Simulation summary

| crystal | symmetry | system | method | result |
|---|---|---|---|---|
| BaPd2Ga | P63/mmc | (10-10)-oriented surface, 3.8 Å film | PBEsol | calculated band gap 0.00 eV |
| TlNi3O6 | C2/m | - | PBEsol+DMFT | largest lasting moment of a d shell in the paramagnet 0.436 μB; largest instantaneous moment of a d shell 1.268 μB; mass enhancement of the quasiparticles 1.512 |